| Crystal | Space group | Case | Theory | Result |
|---|---|---|---|---|
| ordered W0.4Mo0.6 | #139 | (110) surface plane, 8.9 Å film | HSE | near-Fermi-level density of states (DOS, window half-width ≈ 0.2 eV) 0.575 states/eV per atom |
| In3GaP4 | R3m | Se substituting for P (site 4 of 8), 1 in 24 | r²SCAN | unit cell dimension a 4.113 Å; lattice constant c 80.74 Å; average nearest-neighbor distance at the 4-coordinate dopant site 2.712 Å; volume change per atom 1.086 % |